Computed values

Q: What does harmonic transition-state theory on RPBE//rev-vdW-DF2 give for the reaction AlH3(N(CH3)3)* → AlH3* + N(CH3)3* on Mo(110) precovered with 5.3 I per nm² (1.12 nm² cell) (remark: it may split as it lands; the layer rearranges into a higher form than its reference, and a lower one may exist; no saddle, and the path may rise further; may be too fast, as any rise to the separated fragments isn't counted)?
A: The log10 k<sub>fwd</sub> (s⁻¹) at 200 °C is 5.0, the log10 k<sub>fwd</sub> (s⁻¹) at 300 °C is 6.6 and the log10 k<sub>fwd</sub> (s⁻¹) at 400 °C is 7.8.

Task: estimate the DD-PBE0 on HSE06 geometries result for a nearest-neighbor Si<sub>Hf</sub>–V<sub>O</sub> pair in ferroelectric orthorhombic hafnium dioxide (charge -1, spin 1/2, on the O site with 3 Hf at a mean 2.10 Å, about C1 symmetry, nucleus: Si with 2 O at 1.74 to 1.75 Å, part of the defect and with the most spin) (remark: the electron may be partly the host's own; the isotropic part lacks core polarization).
Answer: A<sub>iso</sub>(²⁹Si) -688 MHz and ²⁹Si dipolar hyperfine coupling T (A∥ = a<sub>iso</sub> + 2T) -59.5 MHz

Q: What does LAK ΔSCF on r2SCAN geometries give for an In atom (with a share of the trapped electrons; neighbours O at 2.15, 2.21, 2.27, 2.36 and 2.36 Å; nearest metal In at 2.74 Å; 2.72 Å from the defect) at interstitial H (charge -1; as a hydroxyl; nearest metals Ga at 2.4 Å, In at 2.6 Å, In at 2.7 Å, In at 2.7 Å and In at 3.2 Å) in amorphous In-Ga-Zn oxide (In:Ga:Zn = 10:1:1) (remark: not checked against measurements; a learned potential made the glass; metals trap two of the electrons, and in HSE06 such forms are almost never as stable as charge +1; includes a lasting rearrangement of the glass; without the cell's charged background, about 0.2 eV higher per unit of positive charge)?
A: The In 3d BE shift vs. mean In BE of the defect-free film is 0.00 eV.

Q: What does RPBE + harmonic transition-state theory on rescaled r2SCAN geometries and vibrations give for interstitial He diffusion in MoN (molybdenum mononitride) in Pnma, No. 62 (direction of minimum diffusion coefficient: [001]) (remark: not checked against measurements; most of the impurity would be trapped at vacancies, so a measured diffusivity would be lower)?
A: The log₁₀ D (D in m²/s) at 100 °C is -26.3, the log₁₀ D (D in m²/s) at 400 °C is -17.2, the log₁₀ D (D in m²/s) at 800 °C is -13.0, the effective activation energy of diffusivity, −k<sub>B</sub> d(ln D)/d(1/T), at 400 °C is 1.50 eV and the log₁₀ of the diffusivity prefactor in m²/s at 400 °C is -6.0.

Task: estimate the r²SCAN result for interstitial O near the interface of amorphous SiO2 on amorphous InGaZnO4 (4.7 Å into the amorphous InGaZnO4 from interface 1, bonded to 1 In + 1 O + 1 Zn at charge +2, bonded to 1 Ga + 1 In + 1 Zn at charge -2) (remark: one site in one model; not converged with the cell's size; the same calculation in HSE06 missed its lab check).
Answer: effective correlation energy U_eff at charge state -1 -0.73 eV

Q: What does r²SCAN give for an O atom (neighbours In at 2.09 Å (which has 6 O), In at 2.18 Å (5 O), In at 2.23 Å (6 O); 3.17 Å from the defect) at an O vacancy holding one H (charge -1; as H on metal; the missing O was bonded to 2 In and 1 Ga; nearest metals Ga at 1.9 Å, In at 2.3 Å, In at 2.5 Å, In at 3.6 Å and Ga at 3.7 Å) in amorphous In-Ga oxide (In:Ga = 1:1) (remark: such values missed their lab check; a learned potential made the glass; it may ionize in a larger cell; metals trap two of the electrons, and in HSE06 such forms are almost never as stable as charge +1)?
A: The oxygen-17 quadrupolar coupling C_Q is 4.17 MHz and the electric-field-gradient (EFG) asymmetry η is 0.76.

Task: estimate the r²SCAN result for a Zn atom (neighbours O at 1.98, 2.00, 2.06 and 2.35 Å; H at 1.68 Å; nearest metal Zn at 2.65 Å; 1.68 Å from the defect) at interstitial H (charge -1; as H on metal; nearest metals Zn at 1.7 Å, In at 1.9 Å, Zn at 2.6 Å, In at 3.2 Å and In at 3.3 Å) in amorphous In-Ga-Zn oxide (In:Ga:Zn = 5:1:3) (remark: such values missed their lab check; a learned potential made the glass; usually not the lowest form at this charge; includes a lasting rearrangement of the glass).
Answer: ⁶⁷Zn C_Q 17.3 MHz and electric-field-gradient (EFG) asymmetry η 0.67

Task: estimate the r2SCAN with HSE06 band edges result for the point defect Au<sub>Al</sub> in luzonite Ga<sub>0.75</sub>Al<sub>0.25</sub>As in P-43m, No. 215 (alloy with ordered site occupancies, growth conditions best suited to forming the defect, μ_Au − μ_Au(elemental) = 0 eV, μ_Al − μ_Al(elemental) = -1.17 eV) (remark: not checked against measurements).
Answer: defect formation energy at the valence band maximum (q = -1) 2.21 eV, defect formation energy at the valence band maximum (q = -2) 3.08 eV and defect formation enthalpy with the Fermi energy at midgap 1.38 eV

Q: What does PBEsol on HSE06 geometries give for a nearest-neighbor C<sub>Al</sub>–Si<sub>Al</sub> pair in alpha-aluminium oxide (charge -1, spin 1/2, about C1 symmetry, nucleus: Al with 6 O at 1.83 to 2.10 Å, 3.13 Å from the atom with the most spin) (remark: the isotropic part lacks core polarization)?
A: The isotropic component of the aluminum-27 hyperfine interaction is 18.0 MHz and the b(²⁷Al) = (A<sub>∥</sub> − A<sub>iso</sub>)/2 is 1.68 MHz.

Q: What does HSE06 ΔSCF on r2SCAN+rVV10 geometries give for a C atom (in C2H5; bonded to 3 H and C) of reacted AlEt3 (split into C4H10Al (on Ga and O) and C2H5 (on Ga)) on adsorbate-free β-Ga<sub>2</sub>O<sub>3</sub>(010) (at a coverage of 0.73/nm²) (remark: not checked against measurements; the surface is metastable, as it has a lower form; other products may be lower)?
A: The C 1s core-level shift with respect to C bound to 3 H and one C in gas-phase triethylaluminum is 0.09 eV.

Task: estimate the r2SCAN molecular dynamics result for the recoil ejection of N from the surface of N/Ru(0001) at a coverage of 1.3 atoms/nm² (PKA: outermost N with 3 N–Ru bonds to the surface, E<sub>PKA</sub> = 6.583 eV, direction: outward normal, cell: 0.76 nm², temperature: 0 K, one trajectory).
Answer: kinetic energy of the nitrogen atom's motion normal to the surface at 5.9 fs into the trajectory 4.86 eV, kinetic energy of the nitrogen atom's motion normal to the surface at 13.69 fs into the trajectory 2.05 eV, kinetic energy of the nitrogen atom's motion normal to the surface at 26.27 fs into the trajectory 0.81 eV, kinetic energy of the nitrogen atom's motion normal to the surface at 42.99 fs into the trajectory 0.44 eV and kinetic energy of the nitrogen atom's motion normal to the surface at 65.45 fs into the trajectory 0.29 eV

Task: estimate the r2SCAN ΔSCF on HSE06 geometries result for an In atom (bonded to 4 O at 2.06 to 2.35 Å and 1 In at 2.82 Å; 2.0 Å from the defect's centre; 3.8 Å into the amorphous In3GaZn2O8 from the interface) at an O vacancy (charge 0; 4.0 Å into the amorphous In3GaZn2O8 from the interface) in a stack of amorphous HfO2 on amorphous In3GaZn2O8 (remark: atoms' shifts narrowly missed their lab check; one small model of the interface; includes a wider rearrangement of the stack; atoms move off their sites; the defect has rebonded away from its first site).
Answer: In 3d binding energy shift relative to the average inside the defect-free amorphous In<sub>3</sub>GaZn<sub>2</sub>O<sub>8</sub> -0.10 eV